At the PBEsol level, the (100) surface of SnGe (space group P21) (12.6 Å film, hydrogen-capped) shows an electron affinity of 4.26 eV. At the r²SCAN level, a (001)-cut slab of Br2Pb3S2 (about 8 Å thick (on the ordered crystal's own axes), with I for the outermost Br) shows an electron affinity of 3.48 eV. At the r²SCAN+rVV10 level, the (0001) surface of rhombohedral F6MgMn2 (space group R-3) (5.1 Å film) shows an electron affinity of 2.74 eV. At the N12-SX level, the (10-10) surface of In5AlAs6 (space group P31m) (19.1 Å film) shows an electron affinity of 3.79 eV. According to HSE06, the (110) surface of NaLi2Sb (space group Fm-3m) (16.7 Å film) has an electron affinity of 2.66 eV. According to rVV10, a sheet of GeTe (space group R-3m) (2 layers) has an electron affinity of 4.31 eV. In the lab, GeTe (R3m) shows an electron affinity of 4.2 eV (2e+20 carriers per cm³, from Al-Al2O3-GeTe junction, tunnelling). According to HISS, the (100) surface of tetragonal O6PtSr2Ti (space group I4/m) (5.5 Å film) has an electron affinity of 3.54 eV. At the optB88-vdW level, a sheet of Sn4PtS5Se5 (space group Cm) (1 layer) (remark: doubtful) shows an electron affinity of 5.08 eV. At the SCAN level, the (001) surface of tetragonal Na4Se4Sn (space group P-42_1c) (14.5 Å film) shows an electron affinity of 3.87 eV. At the HSE06 level, the (010) surface of Pb4SSeTe2 (space group Cm) (4.4 Å film) shows an electron affinity of 3.21 eV. At the HISS level, the (10-10) surface of Fr2ThI6 (space group P-3m1) (21.8 Å film) shows an electron affinity of 2.13 eV. At the LDA level, a two-dimensional (2D) nanosheet of trigonal CuI (space group P-3m1) (3 layers) shows an electron affinity of 3.42 eV. When CuI (F-43m) is measured, the electron affinity is 3 eV. According to HSE03, the (10-10) surface of BaSrTe2 (space group R-3m) (8.3 Å film) has an electron affinity of 3.00 eV. According to PBEsol, the (001) surface of CCaO3-IIIb (12.4 Å film) has an electron affinity of 1.36 eV. According to HSE06+D3, a two-dimensional (2D) nanosheet of rhombohedral CF2Sc2 (space group R-3m) (2 layers) has an electron affinity of 3.48 eV. According to rVV10, a sheet of Ge3As2P (space group C2/m) (2 layers) has an electron affinity of 4.32 eV. At the r²SCAN level, the (11-20) surface of trigonal MgSSe2Zn2 (space group P3m1) (8.0 Å film) shows an electron affinity of 3.35 eV. At the r²SCAN level, the (100) surface of monoclinic Br4CsSTa (space group C2) (5.6 Å film) shows an electron affinity of 4.46 eV. According to rMS-RPBEl, the (101) surface of tetragonal Hg2I4Rb2Sn (space group I4/mmm) (18.8 Å film) has an electron affinity of 3.93 eV. According to HSE06, the (010) surface of Mg5CdS6 (space group C2/m) (5.5 Å film) has an electron affinity of 3.73 eV. According to MVS, a (001)-cut slab of BaCaSn (about 10 Å thick, with Mg for the outermost Ba) has an electron affinity of 2.75 eV. According to PBEsol, the (010) surface of orthorhombic Cl4Cu2KTl (space group I222) (18.4 Å film) has an electron affinity of 3.23 eV. According to PBEsol, the (010) surface of monoclinic AcCFN2 (space group P2_1/m) (6.2 Å film) has an electron affinity of 1.47 eV. According to PBEsol, the (10-10) surface of trigonal ClCs3F2 (space group P-3m1) (3.8 Å film) has an electron affinity of 0.92 eV.